First-principles data

crystal & space group & method & theoretical band gap [eV] \\
\hline
Y4SnSbS2 & P2/m, no. 10 & optPBE-vdW & 0.00 \\
tetragonal Co$_2$AgCu & P4mm, no. 99 & DFT-PBEsol & 0.00 \\
GaBN2 & P3m1 & QSGW & 5.57 \\
rhombohedral In$_2$Al$_5$P$_4$As$_3$ & R3m, no. 160 & DFT-HSE06 & 1.40 \\